rigid-ion Morse (force field) predicts that SnGeSi$_2$O$_8$ [P2/m] (+2% [010] uniaxial strain) has a volume of 9.5 Å³/atom. HSE06 hybrid DFT predicts that ordered Sn$_{0.5}$Si$_{0.5}$O$_2$ [P2$_1$] (shear strain of +0.75% between the [001] and [010] directions) has a theoretical smallest direct gap of 5.001 eV.